Crystal; System; Method; Remark; d_min(Mo_molecule–Ru_surface) [angstrom]; d_min(Cl_molecule–Ru_surface) [angstrom]; d_min(O_molecule–Ru_surface) [angstrom]; Maximum Mo-O bond elongation upon adsorption [%]; q_Bader of the adsorbed molecule [e]
clean Ru(10-10); MoOCl4 adsorbed, 0.92 nm² surface unit cell; r2SCAN+rVV10; "a bond of the adsorbed molecule is much longer than in the gas; r2SCAN+rVV10's magnetism here may be an artefact"; 2.59; 2.32; 1.98; 21; -1.37